DFT results

Crystal, Case, Theory, Remark, Result
reaction MoHCp(CO)2* → MoHCp(CO)* + CO* on Mo(110), -, harmonic transition-state theory on RPBE//rev-vdW-DF2, -, log10 of the forward rate constant in s⁻¹ at 200 °C 8.8; log10 of the forward rate constant in s⁻¹ at 300 °C 9.5; log10 of the forward rate constant in s⁻¹ at 400 °C 10.1; log10 of the reverse reaction rate per site in s⁻¹ at unit coverages and 300 °C 8.6
reaction Ru(chd)(CO)2* → Ru(chd)(CO)* + CO* on Ru(0001), "chd: 1,3-cyclohexadiene", harmonic transition-state theory on optB88-vdW//rev-vdW-DF2, the same calculation in rev-vdW-DF2 missed its lab check on barriers, log10 of the forward rate constant in s⁻¹ at 200 °C 11.0; log10 of the forward rate constant in s⁻¹ at 300 °C 11.4; log10 of the forward rate constant in s⁻¹ at 400 °C 11.7; log10 of the reverse reaction rate per site in s⁻¹ at unit coverages and 300 °C 9.7
reaction CH3CH2CH* → CH3CH2C* + H* on Si-terminated ZrSi2(021) (axes c < a < b), -, harmonic transition-state theory on optB88-vdW//rev-vdW-DF2, the same calculation in rev-vdW-DF2 missed its lab check on barriers, log10 of the forward rate constant in s⁻¹ at 200 °C 5.7; log10 of the forward rate constant in s⁻¹ at 300 °C 7.0; log10 of the forward rate constant in s⁻¹ at 400 °C 7.8; log10 of the reverse reaction rate per site in s⁻¹ at unit coverages and 300 °C 4.1
reaction SiN(CH3)2* + H* → HN(CH3)2* + Si* on Si-terminated TiSi(210) (axes b < c < a), -, harmonic transition-state theory on optB88-vdW//rev-vdW-DF2, "the same calculation in rev-vdW-DF2 missed its lab check on barriers; the saddle is only one stage's, and another may be higher; DFT didn't follow the whole path", "lg(k_f/s⁻¹) at 200 °C, site-normalised, unit coverages 0.3; lg(k_f/s⁻¹) at 300 °C, site-normalised, unit coverages 2.6; lg(k_f/s⁻¹) at 400 °C, site-normalised, unit coverages 4.2; log10 of the reverse reaction rate per site in s⁻¹ at unit coverages and 300 °C 3.3"
reaction Al(C2H5)2(acac)* → Al(C2H5)2* + acac* on Al-terminated θ-CuAl2(001), acac: acetylacetonate, harmonic transition-state theory on RPBE//rev-vdW-DF2, the surface itself rearranges; DFT didn't follow the whole path, log10 of the forward rate constant in s⁻¹ at 200 °C 3.5; log10 of the forward rate constant in s⁻¹ at 300 °C 5.2; log10 of the forward rate constant in s⁻¹ at 400 °C 6.5; log10 of the reverse reaction rate per site in s⁻¹ at unit coverages and 300 °C 8.3; log10 of the reaction probability per gas-surface collision at 300 °C -13.7
reaction Ta(N(CH3)2)2(NH)* → Ta(N(CH3)2)(NH)* + N(CH3)2* on N-terminated ε-TaN(10-11), -, harmonic transition-state theory on r2SCAN+rVV10//rev-vdW-DF2, the same calculation in rev-vdW-DF2 missed its lab check on barriers, log10 of the forward rate constant in s⁻¹ at 200 °C 0.0; log10 of the forward rate constant in s⁻¹ at 300 °C 2.3; log10 of the forward rate constant in s⁻¹ at 400 °C 4.0; log10 of the reverse reaction rate per site in s⁻¹ at unit coverages and 300 °C 5.9
the reaction Si3H8* → SiH3SiHSiH3* + H* on Si-terminated PtSi(011) (axes b < a < c), -, harmonic transition-state theory on rev-vdW-DF2, this method missed its lab check on barriers, log10 of the forward rate constant in s⁻¹ at 200 °C 11.3; log10 of the forward rate constant in s⁻¹ at 300 °C 11.4; log10 of the forward rate constant in s⁻¹ at 400 °C 11.5; log10 of the reverse reaction rate per site in s⁻¹ at unit coverages and 300 °C -0.8; log10 of the reaction probability per gas-surface collision at 300 °C -1.1
the reaction MoCl5* + SiH3* → MoCl4* + SiH3Cl* on Si-terminated hexagonal MoSi2(10-11), -, harmonic transition-state theory on rev-vdW-DF2, "this method missed its lab check on barriers; the surface itself rearranges; close to its periodic image, so may depend on the cell's size; only an estimate, as no saddle converged", "lg(k_f/s⁻¹) at 200 °C, site-normalised, unit coverages 0.0; lg(k_f/s⁻¹) at 300 °C, site-normalised, unit coverages 2.3; lg(k_f/s⁻¹) at 400 °C, site-normalised, unit coverages 3.8; log10 of the reverse reaction rate per site in s⁻¹ at unit coverages and 300 °C 3.7"
decomposition of surface-bound CH3NH2 to surface-bound CH3 and NH2 on silicon-terminated Mo3Si(110), -, harmonic transition-state theory on rev-vdW-DF2, this method missed its lab check on barriers, log10 of the forward rate constant in s⁻¹ at 200 °C -7.6; log10 of the forward rate constant in s⁻¹ at 300 °C -3.9; log10 of the forward rate constant in s⁻¹ at 400 °C -1.3; log10 of the reverse reaction rate per site in s⁻¹ at unit coverages and 300 °C -9.6; log10 of the reaction probability per gas-surface collision at 300 °C -10.4
reaction ScHCp2* → ScCp2* + H* on Al/Sc-terminated Al3Sc(111), -, harmonic transition-state theory on RPBE//rev-vdW-DF2, -, log10 of the forward rate constant in s⁻¹ at 200 °C 12.8; log10 of the forward rate constant in s⁻¹ at 300 °C 12.9; log10 of the forward rate constant in s⁻¹ at 400 °C 12.9; log10 of the reverse reaction rate per site in s⁻¹ at unit coverages and 300 °C 11.9
the reaction CHCHCCH* → CHCHCC* + H* on Co/Si-terminated CoSi2(110), -, harmonic transition-state theory on RPBE//rev-vdW-DF2, -, log10 of the forward rate constant in s⁻¹ at 200 °C -4.0; log10 of the forward rate constant in s⁻¹ at 300 °C -0.9; log10 of the forward rate constant in s⁻¹ at 400 °C 1.3; log10 of the reverse reaction rate per site in s⁻¹ at unit coverages and 300 °C 7.2
SiClF3* dissociation into SiF3* and Cl* on the Si-terminated C49-TiSi2(021) surface (a < c < b), -, harmonic transition-state theory on rev-vdW-DF2, this method missed its lab check on barriers; the saddle is mainly another motion than the bond's breaking, log10 of the forward rate constant in s⁻¹ at 200 °C 7.9; log10 of the forward rate constant in s⁻¹ at 300 °C 8.6; log10 of the forward rate constant in s⁻¹ at 400 °C 9.1; log10 of the reverse reaction rate per site in s⁻¹ at unit coverages and 300 °C -0.4; log10 of the reaction probability per gas-surface collision at 300 °C -5.3
the reaction RhCp(CO)2* → RhCp(CO)* + CO* on Rh(111) precovered with 12.7 H per nm², 1.57 nm² cell, harmonic transition-state theory on rev-vdW-DF2, "this method missed its lab check on clean surfaces' barriers; may be too fast, as any rise to the separated fragments isn't counted", "log10 of the forward rate constant in s⁻¹ at 200 °C 12.0; log10 of the forward rate constant in s⁻¹ at 300 °C 12.2; log10 of the forward rate constant in s⁻¹ at 400 °C 12.3; log10(reaction probability per collision from the gas) at 300 °C, site blocking by the layer ignored 0.0"
CO_ad → C_ad + O_ad on the (111) surface of Ni, -, harmonic transition-state theory on RPBE//rev-vdW-DF2, -, log10 of the forward rate constant in s⁻¹ at 200 °C -20.4; log10 of the forward rate constant in s⁻¹ at 300 °C -14.7; log10 of the forward rate constant in s⁻¹ at 400 °C -10.7; log10 of the reverse reaction rate per site in s⁻¹ at unit coverages and 300 °C -0.5; log10 of the reaction probability per gas-surface collision at 300 °C -18.2
BH2Cl* → BHCl* + H* on Cu(111), -, harmonic transition-state theory on r2SCAN+rVV10//rev-vdW-DF2, the same calculation in rev-vdW-DF2 missed its lab check on barriers, log10 of the forward rate constant in s⁻¹ at 200 °C 7.8; log10 of the forward rate constant in s⁻¹ at 300 °C 8.8; log10 of the forward rate constant in s⁻¹ at 400 °C 9.5; log10 of the reverse reaction rate per site in s⁻¹ at unit coverages and 300 °C 10.6; log10 of the reaction probability per gas-surface collision at 300 °C 0.0
CHCHCCHO + O → CHCHCCO + OH reaction with all species adsorbed on Ir(111), -, harmonic transition-state theory on optB88-vdW//rev-vdW-DF2, the same calculation in rev-vdW-DF2 missed its lab check on barriers, "lg(k_f/s⁻¹) at 200 °C, site-normalised, unit coverages -6.4; lg(k_f/s⁻¹) at 300 °C, site-normalised, unit coverages -2.9; lg(k_f/s⁻¹) at 400 °C, site-normalised, unit coverages -0.5; log10 of the reverse reaction rate per site in s⁻¹ at unit coverages and 300 °C -2.2"
the reaction CH2NH* → CHNH* + H* on Al/Ir-terminated IrAl(110), -, harmonic transition-state theory on optB88-vdW//rev-vdW-DF2, the same calculation in rev-vdW-DF2 missed its lab check on barriers, log10 of the forward rate constant in s⁻¹ at 200 °C 7.4; log10 of the forward rate constant in s⁻¹ at 300 °C 8.4; log10 of the forward rate constant in s⁻¹ at 400 °C 9.1; log10 of the reverse reaction rate per site in s⁻¹ at unit coverages and 300 °C 4.6; log10 of the reaction probability per gas-surface collision at 300 °C 0.0
IrCl3* + SiI3* → IrCl2* + SiClI3* on the Si-terminated IrSi(011) surface (b < a < c), -, harmonic transition-state theory on r2SCAN+rVV10//rev-vdW-DF2, "the same calculation in rev-vdW-DF2 missed its lab check on barriers; a bond is so stretched that an adsorbate may be little more than its pieces; a lower path, on which other bonds change too, may exist; the barrier may be far too high, as the path may not begin at the reactant's lowest pose; further bonds break past the saddle", "lg(k_f/s⁻¹) at 200 °C, site-normalised, unit coverages -1.9; lg(k_f/s⁻¹) at 300 °C, site-normalised, unit coverages 0.7; lg(k_f/s⁻¹) at 400 °C, site-normalised, unit coverages 2.5"
dissociation of Mo(NH)(PF3)2* into Mo(PF3)2* and NH* on Mo/N-terminated β-Mo2N(001), -, harmonic transition-state theory on rev-vdW-DF2, this method missed its lab check on barriers, log10 of the forward rate constant in s⁻¹ at 200 °C 8.3; log10 of the forward rate constant in s⁻¹ at 300 °C 9.1; log10 of the forward rate constant in s⁻¹ at 400 °C 9.8; log10 of the reverse reaction rate per site in s⁻¹ at unit coverages and 300 °C 8.1
AlH(CH3)2Cl* dissociation to AlH(CH3)2* + Cl* on the CoAl(110) surface exposing both Al and Co, -, harmonic transition-state theory on RPBE//rev-vdW-DF2, "no saddle, as the path falls straight to the products; further bonds break past the saddle", log10 of the forward rate constant in s⁻¹ at 200 °C 12.5; log10 of the forward rate constant in s⁻¹ at 300 °C 12.4; log10 of the forward rate constant in s⁻¹ at 400 °C 12.4; log10 of the reverse reaction rate per site in s⁻¹ at unit coverages and 300 °C 8.0
the reaction SiCl3CH3* → SiCl2CH3* + Cl* on Co/Si-terminated CoSi(100), -, harmonic transition-state theory on rev-vdW-DF2, "this method missed its lab check on barriers; an adsorbed state has a lower form, perhaps behind a barrier; DFT didn't follow the whole path", log10 of the forward rate constant in s⁻¹ at 200 °C 9.3; log10 of the forward rate constant in s⁻¹ at 300 °C 9.8; log10 of the forward rate constant in s⁻¹ at 400 °C 10.2
the reaction CH2NCH* → CH2* + HCN* on Ni/Si-terminated NiSi(010) (axes b < a < c), -, harmonic transition-state theory on RPBE//rev-vdW-DF2, -, log10 of the forward rate constant in s⁻¹ at 200 °C 2.0; log10 of the forward rate constant in s⁻¹ at 300 °C 4.1; log10 of the forward rate constant in s⁻¹ at 400 °C 5.6; log10 of the reverse reaction rate per site in s⁻¹ at unit coverages and 300 °C -0.8
reaction Co(Cp)* → Co(cyclo[CCHCHCHCH])* + H* on Co(0001), -, harmonic transition-state theory on RPBE//rev-vdW-DF2, -, log10 of the forward rate constant in s⁻¹ at 200 °C -2.0; log10 of the forward rate constant in s⁻¹ at 300 °C 0.6; log10 of the forward rate constant in s⁻¹ at 400 °C 2.5; log10 of the reverse reaction rate per site in s⁻¹ at unit coverages and 300 °C 7.5
HI* dissociation to H* and I* on the Al-terminated Al3Ta(110) surface, -, harmonic transition-state theory on rev-vdW-DF2, "this method missed its lab check on barriers; no saddle, as the path falls straight to the products", log10 of the forward rate constant in s⁻¹ at 200 °C 13.0; log10 of the forward rate constant in s⁻¹ at 300 °C 13.1; log10 of the forward rate constant in s⁻¹ at 400 °C 13.1; log10 of the reverse reaction rate per site in s⁻¹ at unit coverages and 300 °C 1.7; log10 of the reaction probability per gas-surface collision at 300 °C 0.0